Computed values

| compound | space group | system | method | remark | ab-plane electron-phonon resistivity at 300 K [micro-ohm cm] | phonon-limited resistivity along the c axis at 300 K [micro-ohm cm] | electron-phonon coupling strength λ | average distance an electron travels between collisions at 300 K [nm] |
|---|---|---|---|---|---|---|---|---|
| Lu2ZrN3 | P-3m1 | - | DFT (r2SCAN) | - | 17.35 | 37.51 | 0.405 | 8.915 |
| ZrTiPt | I4mm | - | DFT (r2SCAN) | - | 23.49 | 35.60 | 0.524 | 5.213 |
| LaAuGa3 | I4mm | on the lattice of LaNiGa3 | DFT-PBEsol | - | 15.40 | 16.78 | 0.275 | 13.80 |
| Y2NiN2 | I4/mmm | - | DFT-PBEsol | doubtful | 50.98 | 17.85 | 0.130 | 16.16 |